Calculated properties

According to SOGGA, tetragonal KCuO (I4/mmm, tetragonal) (+3% biaxial strain in the (001) plane) has a calculated band gap of 1.10 eV. According to HSE12s, tetragonal Nb<sub>4</sub>Co<sub>3</sub>Ir (I4/mmm, tetragonal) has a calculated band gap of 0.00 eV. At the HSE06+D3(BJ) level, trigonal SnInAsSe (P3m1, trigonal) shows a calculated band gap of 0.56 eV. At the vdW-DF2 level, tetragonal Ag<sub>2</sub>Ru<sub>5</sub> (I4/mmm, tetragonal) shows a calculated band gap of 0.00 eV.